[the Bethe-Salpeter equation for an X-ray absorption spectrum (on r2SCAN's bands)] La2TiO5 (Pnma) (remark: at one of O's 5 sites): O K-edge XANES first-peak cross section (BSE) = 1.95 Mb
[the Bethe-Salpeter equation for an X-ray absorption spectrum (on r2SCAN's bands)] MgBa2Si2O7 (C2/c): O K-edge XANES first-peak cross section (BSE) = 1.66 Mb
[the Bethe-Salpeter equation for an X-ray absorption spectrum (on r2SCAN's bands)] Sr3SiO (Pnma): O K-edge XANES first-peak cross section (BSE) = 1.62 Mb
[the Bethe-Salpeter equation for an X-ray absorption spectrum (on r2SCAN's bands)] Na2H4Te2O7 (P-1) (remark: at one of O's 7 sites): O K-edge XANES first-peak cross section (BSE) = 2.25 Mb
[the Bethe-Salpeter equation for an X-ray absorption spectrum (on r2SCAN's bands)] ZnHPO4·H2O (P1) (remark: at one of O's 5 sites): O K-edge XANES first-peak cross section (BSE) = 2.82 Mb
[the Bethe-Salpeter equation for an X-ray absorption spectrum (on r2SCAN's bands)] perovskite ScLaO3: O K-edge XANES first-peak cross section (BSE) = 2.06 Mb
[the Bethe-Salpeter equation for an X-ray absorption spectrum (on r2SCAN's bands)] HoAsO4 (I41/a): O K-edge XANES first-peak cross section (BSE) = 2.16 Mb
[the Bethe-Salpeter equation for an X-ray absorption spectrum (on r2SCAN's bands)] Li2Rb2GeO4 (P-1) (remark: at one of O's 4 sites): O K-edge XANES first-peak cross section (BSE) = 1.28 Mb
[the Bethe-Salpeter equation for an X-ray absorption spectrum (on r2SCAN's bands)] Bi2YO4I (P4/mmm): O K-edge XANES first-peak cross section (BSE) = 2.21 Mb
[the Bethe-Salpeter equation for an X-ray absorption spectrum (on r2SCAN's bands)] Ti2Sc2O7 (C2/c), element: O (remark: at one of O's 7 sites): O K-edge XANES first-peak cross section (BSE) = 1.46 Mb
[the Bethe-Salpeter equation for an X-ray absorption spectrum (on r2SCAN's bands)] Ti7HfBa8O24 (I4mm) (remark: at one of O's 10 sites): O K-edge XANES first-peak cross section (BSE) = 1.66 Mb
[the Bethe-Salpeter equation for an X-ray absorption spectrum (on r2SCAN's bands)] Bi2Ge3O9 (P63/m) (remark: at one of O's 2 sites): O K-edge XANES first-peak cross section (BSE) = 2.27 Mb